Computed values

Formula & Symmetry & Case & Functional & Hole effective mass mh* harmonically averaged over directions [m₀] & Strain energy [meV/atom] & ⟨σ∥⟩ (tension positive) [GPa] \\
\hline
MgZn5O6 & R3 & +1% biaxial strain in the (0001) plane & PBE & 0.571 & 1.469 & 2.023 \\